DFT results

Formula & Symmetry & Functional & Result \\
\hline
CuAuF4 & P-1 & r2SCAN & mean Bader basin volume V$_{Bader}$ of Cu 9.7 Å^3; mean Bader basin volume V$_{Bader}$ of Au 18.6 Å^3; mean Bader basin volume V$_{Bader}$ of F 13.7 Å^3 \\
V3Ir2Pt & Imma & r2SCAN & T$_{CW}$ -174 K \\
tetragonal Y$_{5}$Mg$_{4}$Ru & P4/mmm, tetragonal & r2SCAN & magnetic moment 0.1 μB per atom \\
hexagonal ordered NaTa$_{0.5}$Nb$_{0.5}$Te$_{2}$ & P$\bar{6}$m2, hexagonal & r2SCAN+rVV10 & effective mass of electrons 0.54 m₀ \\